Simulation summary

Within r²SCAN+rVV10, a two-dimensional (2D) nanosheet of ordered MoSe₀.₅Te₁.₅ [Pm, #6] (2 ML) is found to have a mean density of states in a window of roughly ±0.2 eV centred on E_F of 0.280 states/eV per atom.
Within DFT-LDA, a two-dimensional (2D) nanosheet of NiGaS₂Br₂ [Pmm2, #25] (2 ML) is found to have a mean density of states in a window of roughly ±0.2 eV centred on E_F of 0.478 states/eV per atom and a maximum spin magnetic moment on a single atom of 0.000 μB.
A (001)-oriented film of ScSb (ca. 12 Å thick, outermost scandium exchanged for lutetium) was studied in DFT (PBE), where its mean density of states in a window of roughly ±0.2 eV centred on E_F equals 0.187 states/eV per atom.
Within r2SCAN meta-GGA, the (001) surface of SeS [P4/mmm] (16.5 Å film) is found to have a mean density of states in a window of roughly ±0.2 eV centred on E_F of 0.413 states/eV per atom.
Within DFT-LDA, a (010)-oriented HfWO₄ surface [Cmmm, #65] (3.5 Å thick layer) is found to have a mean density of states in a window of roughly ±0.2 eV centred on E_F of 0.521 states/eV per atom.
A (100)-oriented film of AgCuAl (ca. 8 Å thick, outermost silver exchanged for platinum) was studied in DFT-LDA (remark: doubtful), where its mean density of states in a window of roughly ±0.2 eV centred on E_F equals 0.373 states/eV per atom.
Within DFT (PBEsol), a (110)-oriented RhNiAl₂ surface [P4/mmm, #123] (4.1 Å thick layer) is found to have a mean density of states in a window of roughly ±0.2 eV centred on E_F of 0.564 states/eV per atom.
a (111)-oriented fcc Rh surface (8.7 Å thick layer) was studied in PBE+SOC, where its mean density of states in a window of roughly ±0.2 eV centred on E_F equals 1.584 states/eV per atom.
Within DFT-LDA, PdAg3 [I4/mmm] is found to have a mean density of states in a window of roughly ±0.2 eV centred on E_F of 0.296 states/eV per atom and an average electron speed at the Fermi level of 9.856 10⁵ m/s.
Within DFT (PBEsol), a (001)-oriented rock salt HfN surface [Fm3̄m, #225] (13.6 Å thick layer) is found to have a mean density of states in a window of roughly ±0.2 eV centred on E_F of 0.264 states/eV per atom.
a (112̄0)-oriented CoPtNi surface [P3m1, #156] (5.3 Å thick layer) was studied in DFT (PBE), where its mean density of states in a window of roughly ±0.2 eV centred on E_F equals 1.271 states/eV per atom, its spin polarization around the Fermi energy equals -69.53 % and its maximum spin magnetic moment on a single atom equals 2.040 μB.
Within RPBE+D3, the (110) surface of Ag [Fm-3m] (11.7 Å film) is found to have a mean density of states in a window of roughly ±0.2 eV centred on E_F of 0.332 states/eV per atom.
B1 ZrN was studied in DFT-LDA, where its mean density of states in a window of roughly ±0.2 eV centred on E_F equals 0.324 states/eV per atom and its average electron speed at the Fermi level equals 10.43 10⁵ m/s.
a (111)-oriented IrAl₃ surface [Pm3̄m, #221] (6.7 Å thick layer) was studied in DFT (PBEsol) (remark: doubtful: the k-mesh, or the interpolation on it, may be too coarse), where its mean density of states in a window of roughly ±0.2 eV centred on E_F equals 0.416 states/eV per atom.
Within DFT (PBE), a (001)-oriented TiGeSi surface [C2/c, #15] (4.4 Å thick layer) is found to have a mean density of states in a window of roughly ±0.2 eV centred on E_F of 0.759 states/eV per atom.
A (100) film of TiNiSi2 (about 8 Å thick (on the ordered crystal's own axes), with Hf for the outermost Ti) was studied in DFT-LDA, where its mean density of states in a window of roughly ±0.2 eV centred on E_F equals 0.380 states/eV per atom.
a (101)-oriented Cu₂TlTe₂ surface [I4/mmm, #139] (3.9 Å thick layer) was studied in r2SCAN meta-GGA, where its mean density of states in a window of roughly ±0.2 eV centred on E_F equals 0.261 states/eV per atom.
Within WC, a (112̄0)-oriented In₂CO surface [R3m, #160] (5.5 Å thick layer) (remark: doubtful) is found to have a mean density of states in a window of roughly ±0.2 eV centred on E_F of 0.280 states/eV per atom.
Within DFT (PBE), a (010)-oriented VPtNi surface [Imm2, #44] (9.1 Å thick layer) is found to have a mean density of states in a window of roughly ±0.2 eV centred on E_F of 1.331 states/eV per atom.
a (112̄0)-oriented NiAs-type PdSb surface (4.1 Å thick layer) was studied in revPBE (remark: doubtful), where its mean density of states in a window of roughly ±0.2 eV centred on E_F equals 0.501 states/eV per atom.
ScCu₂N₂Cl [P6̄m2, #187] was studied in r2SCAN meta-GGA, where its mean density of states in a window of roughly ±0.2 eV centred on E_F equals 0.913 states/eV per atom.
Within r2SCAN meta-GGA, the (110) surface of TiCo [Pm-3m] (10.4 Å film) (remark: doubtful) is found to have a mean density of states in a window of roughly ±0.2 eV centred on E_F of 0.603 states/eV per atom, a spin polarization around the Fermi energy of 35.81 % and a maximum spin magnetic moment on a single atom of 1.257 μB.
a (100)-oriented PtNiSi₂ surface [Pmn2₁, #31] (5.3 Å thick layer) was studied in RPBE, where its mean density of states in a window of roughly ±0.2 eV centred on E_F equals 0.465 states/eV per atom.
Within DFT (PBEsol), TaNbCS [Imm2, #44] is found to have a mean density of states in a window of roughly ±0.2 eV centred on E_F of 0.163 states/eV per atom, an average electron speed at the Fermi level of 3.370 10⁵ m/s, an arithmetic mean of the Voigt and Reuss shear moduli of 169.8 GPa, a polycrystalline Young's modulus (Hill) of 415.6 GPa, a Hill-averaged Poisson ratio of 0.224 and a longitudinal sound velocity v_l (polycrystalline) of 6.898 km s⁻¹.
Within r2SCAN meta-GGA, the (010) surface of Ta2MoCN2 [Amm2] (18.2 Å film) is found to have a mean density of states in a window of roughly ±0.2 eV centred on E_F of 0.318 states/eV per atom.
Within DFT-LDA, a (101̄0)-oriented NbSiC₂ surface [P6₃mc, #186] (11.0 Å thick layer) is found to have a mean density of states in a window of roughly ±0.2 eV centred on E_F of 0.277 states/eV per atom.
Within AM05, a (112̄0)-oriented TiRh surface [R3̄m, #166] (10.2 Å thick layer) is found to have a mean density of states in a window of roughly ±0.2 eV centred on E_F of 1.078 states/eV per atom.
Within DFT (PBE), a (010)-oriented ordered W₀.₅Mo₀.₅Si₂ surface [P2₁/m, #11] (4.6 Å thick layer) is found to have a mean density of states in a window of roughly ±0.2 eV centred on E_F of 0.658 states/eV per atom.
Within PBE+D3, a (110)-oriented Li₃Cd surface [Fm3̄m, #225] (9.3 Å thick layer) is found to have a mean density of states in a window of roughly ±0.2 eV centred on E_F of 0.539 states/eV per atom.
A (10-10) film of CaLi2 (about 11 Å thick, with Ba for the outermost Ca) was studied in DFT (PBEsol), where its mean density of states in a window of roughly ±0.2 eV centred on E_F equals 0.838 states/eV per atom.
Within revPBE, a (001)-oriented rutile VO₂ surface (7.0 Å thick layer) is found to have a mean density of states in a window of roughly ±0.2 eV centred on E_F of 0.436 states/eV per atom, a spin polarization around the Fermi energy of 94.59 % and a maximum spin magnetic moment on a single atom of 0.928 μB.
CoNi₂Si₆ [I4/mmm, #139] was studied in DFT-LDA, where its mean density of states in a window of roughly ±0.2 eV centred on E_F equals 0.174 states/eV per atom.